Calculated properties

Q: What does HSE give for the (112̄0) ordered In₀.₂₅Al₀.₇₅P₀.₂₅As₀.₇₅ surface (R3m) (10.1 Å film)?
A: The calculated smallest direct gap is 1.879 eV.

Q: What does HSE06+D3 give for a two-dimensional structure of InAlS₃ (Cmc2₁) (2 layers)?
A: The calculated smallest direct gap is 3.293 eV.

Task: estimate the HSE result for the (010) surface of Sc4BBr3Cl2 (C2/m) (3.6 Å film).
Answer: calculated smallest direct gap 1.014 eV

Q: What does GGA-PBEsol give for ordered Mg₀.₄Cd₀.₂Zn₀.₄Se (R3m)?
A: The calculated smallest direct gap is 1.086 eV.

Task: estimate the HSE result for the (112̄0) CdZn₂S₃ surface (R3m) (7.8 Å film).
Answer: calculated smallest direct gap 3.282 eV

Q: What does HSE give for the (101̄0) Fr₂ThI₆ surface (P3̄m1) (14.5 Å film)?
A: The calculated smallest direct gap is 4.181 eV.

Task: estimate the HSE06+D3 result for a sheet of SrBiSe2F (P4/nmm) (1 layer).
Answer: calculated smallest direct gap 1.028 eV

Task: estimate the r²SCAN result for the (112̄0) ordered Ga₀.₂₅Al₀.₇₅P₀.₅As₀.₅ surface (P3m1) (9.8 Å film).
Answer: calculated smallest direct gap 1.994 eV

Q: What does HSE give for the (112̄0) Ba₂PdSe surface (R3̄m) (9.1 Å film)?
A: The calculated smallest direct gap is 1.050 eV.

Task: estimate the LDA result for the (010) ordered In₀.₄Ga₀.₆As₀.₂Sb₀.₈ surface (Imm2) (8.8 Å film).
Answer: calculated smallest direct gap 0.295 eV

Q: What does GGA-PBEsol give for the (010) KCl₂ surface (C2/m) (8.6 Å film)?
A: The calculated smallest direct gap is 1.837 eV.

Q: What does LDA give for the (010) ordered InP₀.₅As₀.₅ surface (Cm) (8.5 Å film)?
A: The calculated smallest direct gap is 1.033 eV.

Q: What does HSEsol+SOC give for MgTiIrGa (F4̄3m)?
A: The calculated smallest direct gap is 1.655 eV.

Task: estimate the r²SCAN result for the (100) YSc₂N₃ surface (Cmcm) (5.7 Å film).
Answer: calculated smallest direct gap 1.665 eV

Q: What does HSE give for the (100) surface of TiGeO4 (I-4m2) (7.4 Å film)?
A: The calculated smallest direct gap is 4.967 eV.

Task: estimate the HSE result for the (010) ordered GeS₀.₄Se₀.₂Te₀.₄ surface (Cm) (4.0 Å film).
Answer: calculated smallest direct gap 1.585 eV

Q: What does TM give for the (11-20) surface of Al2BP2As (P3m1) (9.2 Å film)?
A: The calculated smallest direct gap is 0.810 eV.

Q: What does rVV10 give for a two-dimensional structure of ordered In₀.₅Ga₀.₅Se (Pmma) (1 layer)?
A: The calculated smallest direct gap is 1.483 eV.

Q: What does r2SCAN+SOC give for the (110) surface of ThIrBi (F-43m) (7.2 Å film) (remark: doubtful: the gap is so narrow that the bands may be crossed or inverted)?
A: The calculated smallest direct gap is 0.060 eV.

Task: estimate the HSE result for the (010) BeZnS₂ surface (Pmn2₁) (7.2 Å film).
Answer: calculated smallest direct gap 4.152 eV

Q: What does r²SCAN give for the (100) CaTl₂I₄ surface (C2/m) (6.5 Å film)?
A: The calculated smallest direct gap is 3.158 eV.

Q: What does HISS give for the (001) Cs₂AgCl surface (Cmcm) (9.8 Å film)?
A: The calculated smallest direct gap is 0.385 eV.

Task: estimate the HSE result for ZrRhAs (Pnma) (remark: doubtful).
Answer: calculated smallest direct gap 0.434 eV

Q: What does HSE give for the (101̄0) InBiSe₂ surface (R3̄m) (11.0 Å film)?
A: The calculated smallest direct gap is 0.561 eV.